1. aqueous conversion of [Bi(HO2)(OH)(H2O)3]⁺ (roughly square pyramidal, singlet, ligand bound by 1 O, protonated at O) to [Bi(HO2)(OH)(H2O)4]⁺ (octahedral, singlet, ligand bound by 1 O, protonated at O), balanced by liquid water; ligand, in any protonation state: peroxide: PBE0-D3(BJ)/SMD//B3LYP-D4 with no outer waters (remark: not checked against measurements) standard Gibbs energy change at 25 °C 14.8 kJ mol⁻¹
2. HfO2 [Pca21], Al on Hf's site, charge 0, spin 1/2, about C1 symmetry: HSE (remark: a lower, rearranged state exists; the electron may be partly the host's own) total net spin on aluminum atoms -0.01 electrons, total net spin on hafnium atoms -0.02 electrons, total net spin on oxygen atoms 1.03 electrons
3. gaseous AsH2(SH): PBE0-D3(BJ) total dipole moment 1.04 D, orbital energy of the HOMO -7.33 eV, calculated frontier orbital energy gap 6.34 eV, zero-point correction 65.5 kJ mol⁻¹, standard molar entropy at 298 K 282 J/(mol K), harmonic frequency of the strongest IR band 2189 1/cm
4. free-standing Hf$_{0.5}$Zr$_{0.5}$O$_2$ slab (parent phase: polar orthorhombic Pca21, orientation: (011), cation layers: 8), polar c axis, alternating Hf/Zr layers, bare surfaces named for the polarization before relaxation: r2SCAN+rVV10 (remark: not checked against measurements; the film left that phase as it relaxed, and what it became depends on the search) mean bond length of oxygen with 3 cation neighbours on the negatively polarised face 2.15 Å, mean Bader charge on O atoms coordinated to 3 cations on the negatively poled surface -1.31 e
5. Ge [Fd$\bar{3}$m, cubic], under [100] uniaxial compressive stress: r²SCAN lateral strain ε$_{lat}$ normal to the plane containing the load axis and [010] at 0.8% longitudinal compressive strain 0.2 %, lateral strain ε$_{lat}$ normal to the plane containing the load axis and [010] at 2% longitudinal compressive strain 0.5 %, lateral strain ε$_{lat}$ normal to the plane containing the load axis and [010] at 4% longitudinal compressive strain 1.1 %, lateral strain ε$_{lat}$ normal to the plane containing the load axis and [010] at 6% longitudinal compressive strain 1.8 %, lateral strain ε$_{lat}$ normal to the plane containing the load axis and [010] at 8% longitudinal compressive strain 2.5 %, lateral strain ε$_{lat}$ normal to the plane containing the load axis and [010] at 10% longitudinal compressive strain 3.3 %
6. the reaction cyclo[C(CH2CH3)(SiI3)CHCHCHCH]* → cyclo[C(CH2CH3)(SiI2)CHCHCHCH]* + I* on Si-terminated CoSi2(111): harmonic transition-state theory on optB88-vdW//rev-vdW-DF2 (remark: the same calculation in rev-vdW-DF2 missed its lab check on barriers) log10 of the forward rate coefficient in s⁻¹ at 200 °C 8.0, log10 of the forward rate coefficient in s⁻¹ at 300 °C 8.8, log10 of the forward rate coefficient in s⁻¹ at 400 °C 9.4, log10 k$_b$ (s⁻¹ per site, unit coverages) at 300 °C -0.7, base-10 logarithm of the reactive sticking coefficient at 300 °C -1.7
7. SiCl$_3$CH$_3$ adsorbed on the Si-terminated TaSi$_2$(10$\bar{1}$2) surface: rev-vdW-DF2 (remark: this method missed its lab check) energy of adsorption (negative = exothermic) -0.43 eV, formation energy referenced to gas-phase CH$_4$, SiH$_4$, HCl and H$_2$ -2.81 eV
8. the aqueous cleavage of the Si-H bond of SiH(SiH3)2-H (a cluster model of silicon) by HF with H3O⁺, 3 further explicit waters, etchant at 1 mol/L, its parts already together, direct path with no adduct: ωB97M-V/SMD//B3LYP-D4 (remark: this method missed its lab check) electronic energy of the reactant complex relative to the isolated reactants -20.5 kJ mol⁻¹, electronic energy of the transition state relative to the separated reactants (Si-F forms, Si-H breaks and 3 H transfers) 49.3 kJ/mol, ΔE$_{elec}$ of the product complex vs. separated reactants -62.0 kJ mol⁻¹
9. the aqueous cleavage of the Ge-Si bond of GeH-Si at a corner of a ten-atom cage cut from silicon and capped with H, as on a (111) face, with Si elsewhere (a cluster model of SiGe) by F⁻, 3 further explicit waters, etchant at 1 mol/L, direct path with no adduct: PBE0-D3(BJ)/SMD//B3LYP-D4 (remark: this method missed its lab check; the change with temperature is unreliable; ωB97M-V's barriers for Ge and SiGe are far above those from measured etch rates) common logarithm of the transition-state theory (TST) rate per bond per second in 1 molar etchant at 80 °C -15.0
10. elementary step SiH$_3$CH$_3$* + * → CH$_3$* + SiH$_3$* on Si-terminated Mo$_3$Si(110): harmonic transition-state theory on optB88-vdW//rev-vdW-DF2 (remark: the same calculation in rev-vdW-DF2 missed its lab check on barriers) log10 of the forward rate coefficient in s⁻¹ at 200 °C 2.4, log10 of the forward rate coefficient in s⁻¹ at 300 °C 4.2, log10 of the forward rate coefficient in s⁻¹ at 400 °C 5.4, log10 k$_b$ (s⁻¹ per site, unit coverages) at 300 °C 5.0, base-10 logarithm of the reactive sticking coefficient at 300 °C -1.5
11. rhodium interstitial in amorphous Si$_3$N$_4$, mean of per-cell minimum-energy sites: DD-PBE0 on r2SCAN geometries (remark: not checked against measurements; a learned potential made the glass; the guest binds to a flaw of the glass in some cells; charge or spin leaves the guest in some cells; an electronic state is unsure) ε(3+/2+) − E$_v$ 0.77 eV
12. molecular N$_2$ at an interstitial site in a-In-Ga-O (In:Ga atomic ratio 1:1), void-adjacent site average, E$_F$ = E$_{CBM}$, vs. N$_2$(g): HSE06 (relaxed in HSE06) (remark: a learned potential made the glass; not checked against measurements; without dispersion) formation energy in charge state 0 1.50 eV
13. TiN(111), with a full layer of O in the places of the next N, and H on one O in three, reaction O-H* + Ru(EtCp)(NC4H4) → O-Ru(NC4H4)* + EtCpH (Ru(EtCp)(NC4H4) = (ethylcyclopentadienyl)(pyrrolyl)ruthenium), 0.93 nm² cell, gas at 10 Pa: transition-state theory on r2SCAN+rVV10 (remark: this method missed its lab check on sticking probabilities; the path was followed in a higher electronic state; with estimated vibrations) log10 of the site-normalised net rate (s⁻¹) at 150 °C, parallel reactions not considered -15.6, log10 of the site-normalised net rate (s⁻¹) at 250 °C, parallel reactions not considered -12.2, log10 of the site-normalised net rate (s⁻¹) at 350 °C, parallel reactions not considered -10.4, log10 of the site-normalised net rate (s⁻¹) at 450 °C, parallel reactions not considered -9.1
14. N on O's site in amorphous In-Ga oxide (In:Ga = 2:1), at an O site originally bonded to Ga at 1.81 Å, In at 2.14 Å, In at 2.28 Å, Fermi level at the conduction band minimum, against ½N2 and ½O2: r²SCAN (remark: a learned potential made the glass; not checked against measurements, and a related check on crystals missed; one site in one model) formation energy in charge state +1 5.32 eV, formation energy in charge state -1 4.35 eV
15. an isolated pair of neutral Zr and Sb atoms, lowest electronic state found, relative to the separate atoms: scalar-relativistic MP2 (remark: not checked against measurements) potential energy of interaction with the atoms 0.4 Å apart 5583.1 eV, potential energy of interaction with the atoms 0.45 Å apart 3983.0 eV, potential energy of interaction with the atoms 0.5 Å apart 2948.5 eV, potential energy of interaction with the atoms 0.6 Å apart 1707.5 eV, potential energy of interaction with the atoms 0.7 Å apart 1009.5 eV, potential energy of interaction with the atoms 0.8 Å apart 601.9 eV
16. non-crystalline InGaZnO$_4$ formed by cooling at 270 kelvin per picosecond, O atom (neighbours Ga at 1.84 Å (which has 4 O), Zn at 1.96 Å (4 O), In at 2.15 Å (4 O); 2.68 Å from the defect) at an O vacancy (charge +1; the missing O was bonded to 2 In and 1 Ga; nearest metals In at 1.1 Å, In at 2.4 Å, Ga at 2.9 Å, Ga at 3.3 Å and Zn at 3.7 Å): r²SCAN (remark: a learned potential made the glass; the structure isn't a minimum in HSE06; this form is never the stable one in HSE06) atomic s spin population ρ$_s$ in the PAW sphere 0.009 electrons, p component of the local spin magnetization in the PAW sphere 0.064 electrons
17. reaction ScCp2Cl* + H* → ScCp2* + HCl* on Al/Sc-terminated Al3Sc(111): RPBE//rev-vdW-DF2 (remark: this method puts whole depositions too far uphill) reaction energy at infinite separation of the adsorbed species 2.06 eV
18. alpha-quartz SiO$_2$ [P3$_2$21, trigonal], point defect P$_\text{O}$, total magnetization (μB): 2 for q = +1, 1 for q = 0: r2SCAN + one-dimensional multiphonon theory with HSE06 coupling (remark: the spin is unsure; such values missed their lab check badly, and real capture can be far faster) direct nonradiative multiphonon hole capture cross section at T = 300 K, initial charge state 0 1.6e-16 cm²
19. NH adsorbed on the Si-terminated Mo$_5$Si$_3$(110) surface: RPBE//rev-vdW-DF2 (remark: the same calculation in rev-vdW-DF2 missed its lab check) E$_{form}$ using NH$_3$ gas and H$_2$ gas as references -0.40 eV
20. reaction Ti(CH3)* + H* → Ti* + CH4* on Si-terminated C49-TiSi2(021) (axes a < c < b): rev-vdW-DF2 (remark: the saddle is only one stage's, and another may be higher; DFT didn't follow the whole path) d(Ti–C) at the transition state for the bond being cleaved 2.17 Å, forming C-H bond distance at the TS 1.68 Å, modulus of the imaginary harmonic frequency of the transition structure on a rigid slab 883 1/cm, transition-state net Bader charge of the adsorbate 0.66 e, ΔE$_{ZPE}$‡ for the forward reaction -0.06 eV
21. otherwise clean Si0.5Ge0.5(001)-2×1, strained to the lattice of Si (−2.0%), reaction GeH2* → GeH* + H* (decomposition of an adsorbed fragment; the group's H moves to a surface Ge atom that is bonded to its site) bridging neighbouring atoms of two dimers in one row (Si and Si), 2.36 nm² cell: RPBE//r2SCAN+rVV10 (remark: not checked against measurements; one random arrangement of the alloy) reaction energy to the product, at the best site found -0.23 eV
22. an isolated pair of neutral K and Ga atoms, lowest electronic state found, the interaction energy over the bare nuclei's repulsion: scalar-relativistic r2SCAN (remark: not checked against measurements) screening function φ(0.2 Å) 0.258, screening function φ(0.25 Å) 0.197, screening function φ(0.3 Å) 0.153, screening function φ(0.35 Å) 0.121, screening function φ(0.4 Å) 0.0985, screening function φ(0.45 Å) 0.0815
23. free-standing HfO$_2$ slab (parent phase: tetragonal P42/nmc, orientation: (101), cation layers: 6), hkl for a 3.6 × 3.6 × 5.2 Å cell, adsorbate-free, 2 Hf → Sm substitution + 1 O vacancy per 45 Å² cell, Sm in cation layer 2 (surface = 1): PBEsol on r2SCAN+rVV10 geometries (remark: the same calculation in r2SCAN+rVV10 missed its lab check; the doped film is only metastable; the doped film is only metastable with the dopants in the middle) segregation energy from the film's middle (negative if favorable) -0.479 eV per Sm
24. Si(100)-(2×1), with one H on each dimer atom, etch step Cl2(g) → Cl (on a further Si) + Cl (on the site's own Si and its neighbour Si), with the surface's Si-Si (the named bond) parted (the first reaction of Cl2 near the Si-Si dimer bond of (*Si)2(*SiH)SiCl), 1.18 nm² cell: RPBE//r2SCAN+rVV10 (remark: r2SCAN+rVV10 missed its lab check on barriers; another bond may react more easily) barrier height measured from the adsorbed state 0.52 eV, transition state energy with respect to the separated reactants 0.64 eV, backward reaction barrier 1.31 eV, overall activation barrier (maximum energy increase from any state to a subsequent one) 0.64 eV
25. decomposition of CHNH$_2$* into CNH$_2$* and H* over Ni/Si-terminated NiSi(010) (lattice constants ordered b < a < c): harmonic transition-state theory on RPBE//rev-vdW-DF2 log10 of the forward rate coefficient in s⁻¹ at 200 °C 3.5, log10 of the forward rate coefficient in s⁻¹ at 300 °C 5.4, log10 of the forward rate coefficient in s⁻¹ at 400 °C 6.8, log10 k$_b$ (s⁻¹ per site, unit coverages) at 300 °C 7.1
26. bare Ru(0001) slab, reaction MoCl5 → MoCl4* + Cl* at a full inhibitor layer of aniline (bound by aniline → C6H6N* + ½ H2; 1.9 per nm²), 1.57 nm² surface unit cell, gas-phase pressure of 10 Pa: transition-state theory on r2SCAN+rVV10 (remark: not checked against measurements; an unconfirmed saddle; the inhibitors move aside, over an unknown barrier; with estimated vibrations) log10 of the reaction probability per surface collision at 400 °C 0.0
27. CF$_3$I on clean Cu(111), molecular adsorption, coverage 1.14 nm⁻²: r2SCAN+rVV10 surface deformation energy 0.03 eV, deformation energy of the adsorbate 0.14 eV, interaction energy between the deformed adsorbate and the deformed surface -0.88 eV, ΔE$_c$,nl on adsorption (nonlocal dispersion term) -0.36 eV, zero-point energy change upon adsorption (ΔZPE) -0.01 eV, maximum adsorbate vibrational wavenumber (harmonic approximation) 1173 1/cm
28. rutile TiO2 with 1 Sn for Ti in 8 formula units, (110) film clamped to the lattice of RuO2, space group Cm: GGA-PBEsol (remark: not checked against measurements) ΔE$_{strain}$ relative to the unstrained structure 64.5 meV per formula unit, mean in-plane stress σ$_∥$ (tension positive) 1.7 GPa, in-plane film strain due to the basal lattice mismatch (positive if tensile) -3.39 %, in-plane film strain due to the mismatch in c (positive if tensile) 4.03 %
29. wurtzite Ga$_{0.75}$Sc$_{0.25}$N containing 2.08 at.% yttrium relative to total cations, fully relaxed, single Ga$_{35}$Sc$_{12}$YN$_{48}$ SQS: LDA (remark: not checked against measurements) open-circuit longitudinal sound velocity along the c axis 7.16 km s⁻¹
30. gas-phase reaction HfCl3(NCO) → HfCl3 + NCO: r2SCAN-D4//PBE0-D3(BJ) (remark: not checked against measurements) bond dissociation enthalpy (BDE) at 298 K 510.0 kJ mol⁻¹
31. clean (110) surface of RuAl, surface Ru atom (bonded to 6 Al and 4 Ru, and to 2 Cl of the adsorbate; 0.2 Å above the adsorbate-free surface's top heavy atom) beside reacted SOCl2 (split into OS (on Al and Ru) and 2 × Cl (on Al and Ru)), adsorbed at a surface density of 1.00 × 10¹⁴ per cm²: r2SCAN ΔSCF on r2SCAN+rVV10 geometries (remark: its lab check passed, but had no case like this; other products may be lower) Ru 3d5/2 binding energy shift relative to the substrate peak 0.17 eV, initial-state contribution to the Ru 3d5/2 core-level shift relative to the substrate peak 0.36 eV, Ru 3d5/2 final-state shift vs. the substrate line -0.19 eV
32. gas-phase reaction Al(CH3CH2CH2CH2)(CH3)2 → Al(CH3)2 + CH3CH2CH2CH2: rev-vdW-DF2//PBE0-D3(BJ) (remark: not checked against measurements) enthalpy change for the reaction at 298 K 306.6 kJ mol⁻¹